Computed values

| formula | space group | case | theory | remark | magnetic moment [μB/atom] |
|---|---|---|---|---|---|
| HfVTe4 | P2/m | - | LDA (VWN) | - | 0.20 |
| bcc Fe (110) surface | - | thickness t = 13.8 Å | DFT-PBE | - | 2.26 |
| CrFeAs | #129 | - | DFT-PBEsol | doubtful | 0.32 |
| HfZrV₂S₈ | - | 2D sheet | DFT-PBE | - | 0.17 |